Computed values

crystal; case; theory; remark; shortest bond length Al-O [Å]; longest bond length Al-O [Å]
pristine am-Al2O3 surface; "surface Al atom (bonded to 4 O; 2.4 Å below the adsorbate-free surface's top heavy atom) beside reacted ZrCl4 (split into Cl3Zr (on Al and O) and Cl (on Al)), coverage 0.90 per nm²"; r²SCAN+rVV10; "one small patch, and a learned potential made the glass; other products may be lower"; 1.73; 1.80